WO3 in the amorphous state, reaction W-O + HBr → W-Br + H-O of one molecule with one W-O bond, at one 1.7 Å bond picked for a low transition state, with the attacked W bonded to 5 O, and the leaving O to 1 W, at the transition state by r²SCAN+rVV10 (remark: a learned potential made the glass; its cells are open ones, with large voids; the attacked bond doesn't fully break) -> W–O distance (attacked atom to leaving atom) 1.75 angstrom, r(W_attacked–Br_molecule) 3.88 angstrom, distance between the attacking molecule's bromine and the transferring hydrogen 1.53 angstrom, separation between the departing oxygen and the hydrogen being transferred 1.46 angstrom